Computed values

At the r²SCAN level, Er₂Ni₂Sn [P4/mbm] shows a current spin polarisation (positive for majority spin) of 0.00 %, a minimum directional plasma frequency of 3.39 eV, a largest principal plasma frequency of 5.45 eV, a ρλ of 14.7 10⁻¹⁶ Ω m², a minimum ρλ over the transport axes of 9.8 10⁻¹⁶ Ω m² and a resistivity × electron MFP, worst axis of 19.7 10⁻¹⁶ Ω m². According to r²SCAN+U, Mg₃NiO₄ [I4/mmm] has a V/N of 9.3 Å³/atom. According to r²SCAN, Er₂CoGe₂ [C2/m] has a bulk modulus B of 97 GPa. According to r²SCAN, IrIn₅ [I4/mcm] has a V/N of 22.6 Å³/atom.